DFT results

| Crystal | Symmetry | System | Functional | Result |
|---|---|---|---|---|
| SnMn3 | No. 194 | (0001) facet, 6.5 Å film | PET-OMat-S (machine-learned potential) | surface energy 1.32 J/m² |
| WNbS2Se2 | No. 187 | neutral W monovacancy, 24-atom cell | GFN1-xTB (tight binding) | density of states within about 0.4 eV of the Fermi level 0.837 states/eV per atom |